Simulation summary

- pristine Cu(111), reaction HfCp2Me2 → HfC11H13* + CH3* (HfCp2Me2 = bis(cyclopentadienyl)dimethylhafnium) at a full inhibitor layer of aniline (bound by aniline → C6H6N* + ½ H2; 5.4 per nm²), 1.48 nm² cell, gas at 10 Pa: transition-state theory on optB88-vdW//r2SCAN+rVV10 (remark: not checked against measurements; a surface atom is drawn up, over an unknown barrier; from a constrained structure, not a true saddle; the top may be a constrained point on the way into the layer; with estimated vibrations) decadic logarithm of the rate coefficient in s⁻¹ for reaction out of the adsorbed state at 250 °C -27.2
- bare TiN(100) surface, MoO2Cl2 adsorbed on a full inhibitor layer of methanesulfonic acid (bound by MeSO3H → CH3SO3* + ½ H2; 5.6 per nm²), 1.78 nm² cell, gas at 10 Pa: transition-state theory on optB88-vdW//r2SCAN+rVV10 (remark: not checked against measurements; its electronic state is in doubt; with estimated vibrations) log10(θ) at adsorption-desorption equilibrium for the intact molecule, 400 °C, reactions ignored -9.5
- a-HfO<sub>2</sub> (6.7 OH/nm²), tetraisopropoxohafnium adsorbed on a full inhibitor layer of (dimethylamino)trimethylsilane (bound by SiMe3(NMe2) + H* → SiC3H9* + C2H7N; 2.5 per nm²), 1.19 nm² cell: transition-state theory on optB88-vdW//r2SCAN+rVV10 (remark: not checked against measurements; crowded by its periodic images; one patch of a glass that a learned potential made; with estimated vibrations) activation energy for molecular desorption from the Arrhenius equation at 250 °C 1.34 eV, log10 k<sub>des</sub> (k<sub>des</sub> in s⁻¹) for desorption of the intact molecule at 150 °C 3.9, log10 k<sub>des</sub> (k<sub>des</sub> in s⁻¹) for desorption of the intact molecule at 250 °C 6.9, log10 k<sub>des</sub> (k<sub>des</sub> in s⁻¹) for desorption of the intact molecule at 350 °C 9.0
- pristine W(110), reaction WF6 → WF5* + F* at a full inhibitor layer of aniline (bound by aniline → C6H6N* + ½ H2; 2.7 per nm²), less one molecule per cell,, 1.48 nm² cell, gas at 10 Pa: transition-state theory on r2SCAN+rVV10 (remark: not checked against measurements; with estimated vibrations) Arrhenius activation energy E<sub>a</sub> with the adsorbed state as initial state, T = 400 °C 0.18 eV, log10(A / s⁻¹) for the reaction from the adsorbed state at 400 °C 13.3, decadic logarithm of the rate coefficient in s⁻¹ for reaction out of the adsorbed state at 400 °C 11.9, common logarithm of the rate coefficient for the reverse process (per second) at 400 °C 10.9, log10 of the forward turnover frequency in s⁻¹ at 400 °C, neglecting the reverse reaction 4.1
- a-SiO<sub>2</sub> (4.1 OH/nm²), reaction O-[C5H10F3Si]* + Ru(EtCp)2 → O-Ru(EtCp)* + [C5H10F3Si]EtCp (Ru(EtCp)2 = bis(ethylcyclopentadienyl)ruthenium) at a full inhibitor layer of (dimethylamino)dimethyl(3,3,3-trifluoropropyl)silane (bound by SiMe2(C2H4CF3)(NMe2) + H* → SiC5H10F3* + C2H7N; 2.1 per nm²), less one molecule per cell,, 1.45 nm² cell, gas at 10 Pa: transition-state theory on optB88-vdW//r2SCAN+rVV10 (remark: not checked against measurements; a higher saddle may lie on the way; an unconfirmed saddle; one patch of a glass that a learned potential made; the slab has a lower form; with estimated vibrations) decadic logarithm of the rate coefficient in s⁻¹ for reaction out of the adsorbed state at 250 °C -25.4
- pristine Ru(0001), reaction Ru(acac)3 → C15H20O6Ru* + H* (by C-H scission; Ru(acac)3 = tris(acetylacetonato)ruthenium) at a full inhibitor layer of bis(dimethylamino)dimethylsilane (bound by SiMe2(NMe2)2 → SiC6H17N2* + ½ H2; 1.9 per nm²), 1.57 nm² cell, gas at 10 Pa: transition-state theory on r2SCAN+rVV10 (remark: not checked against measurements; assumes that the H is carried off; with estimated vibrations) base-10 logarithm of the per-site net rate in s⁻¹ at 150 °C, assuming no competing reactions -1.3, base-10 logarithm of the per-site net rate in s⁻¹ at 250 °C, assuming no competing reactions -2.3, base-10 logarithm of the per-site net rate in s⁻¹ at 350 °C, assuming no competing reactions -3.0
- wurtzite CoO(0001) with 5.7 bridging OH per nm² (a model of native cobalt oxide), reaction C4H9S* → C4H8 + SH* at a full inhibitor layer of butanethiol (bound by BuSH + OH* → C4H9S* + H2O; 5.7 per nm²), 1.40 nm² cell: transition-state theory on r2SCAN+rVV10 (remark: this method missed its lab check on layers' densities and losses; a lower path may exist; a structure isn't fully relaxed) base-10 logarithm of the per-site net rate in s⁻¹ at 150 °C, assuming no competing reactions -9.1, base-10 logarithm of the per-site net rate in s⁻¹ at 250 °C, assuming no competing reactions -4.8, base-10 logarithm of the per-site net rate in s⁻¹ at 350 °C, assuming no competing reactions -1.8, base-10 logarithm of the per-site net rate in s⁻¹ at 450 °C, assuming no competing reactions 0.4
- H-passivated Si(110) with a single H bonded to every outermost Si atom, reaction MoOCl4 → MoOCl3* + Cl* (opening one of the surface's Si-Si bonds), 1.25 nm² cell, gas at 10 Pa: transition-state theory on HSE06-D3(BJ)//r2SCAN+rVV10 (remark: r2SCAN+rVV10 missed its lab check on sticking probabilities; a higher saddle may lie on the way; a spin crossing wasn't calculated; a structure isn't fully relaxed; an approximate top, which may be no true saddle; an electron probably moves on adsorption; its electronic state is in doubt; the path runs on past a lower product; the product can fall back, so it assumes a further step that takes 1 s) base-10 logarithm of the per-site net rate in s⁻¹ at 150 °C, assuming no competing reactions -14.0, base-10 logarithm of the per-site net rate in s⁻¹ at 250 °C, assuming no competing reactions -13.8, base-10 logarithm of the per-site net rate in s⁻¹ at 350 °C, assuming no competing reactions -13.6, base-10 logarithm of the per-site net rate in s⁻¹ at 450 °C, assuming no competing reactions -13.5